Calculated properties

When C12H12Cl4N2O2Pu in P-1, triclinic is calculated with r2SCAN+rVV10, the magnitude of CQ(O) is 1.43 MHz and the max. NQR freq. (O) is 0.428 MHz.

When PmPaSe4 in C2/m is calculated with r2SCAN+rVV10, the average volume per atom is 31.1 Å³/atom.

We ran r2SCAN shifted to the HSE06 gap on YSe3O9 in Cc, monoclinic and found that its refractive index at 589 nm in a direction 6° from the a axis is 1.82, its refractive index at 589 nm nearly normal to the ab plane is 2.13 and its refractive index at 589 nm for light polarized along b is 2.76.

When NaSrInAs2 in C2/m is calculated with r2SCAN+rVV10, the formation energy from the elements is -0.81 eV per atom.

When Ga6CuCa in P4/mmm, tetragonal is calculated with r2SCAN meta-GGA, the shear modulus of elasticity is 26.9 GPa, the Young modulus is 71.8 GPa, the Poisson's coefficient ν is 0.33, the volumetric mass density is 5.93 g/cm3, the bulk modulus of elasticity is 71.1 GPa and the universal anisotropic index is 0.21.

When Np2CdTl3O9 in P-3m1, trigonal is calculated with r2SCAN meta-GGA, the shortest Np–O distance is 1.97 Å, the shortest Cd–O distance is 2.32 Å and the shortest Tl–O distance is 2.97 Å.

We ran r2SCAN+U shifted to the HSE06 gap on SrMn3P4O14 in P2_1/c, monoclinic and found that its direct-transition absorption onset at α = 1 × 10⁴ cm⁻¹ is 6.05 eV, its calculated onset–gap separation (E_onset − E_gap) is 0.83 eV, its direct-transition absorption onset at α = 10 × 10⁴ cm⁻¹ is 7.88 eV, its direct contribution to the absorption coefficient at 589 nm is 0.00 per μm and its photovoltaic efficiency limit of a 0.5 μm film from direct optical transitions is 0.0 %.

When CuNpAs2 in P4/nmm, tetragonal is calculated with r2SCAN meta-GGA, the net magnetic moment μ is 0.00 μB/atom.